DFT results

In experiments on bulk Sb2Te3 (rhombohedral, R-3m), the band gap is 0.3 eV.
Q: What does HSE06 give for a nanosheet of Sb₂Te₃ in R3̄m (N = 2 layers)?
A: The calculated VBM–CBM gap is 0.59 eV.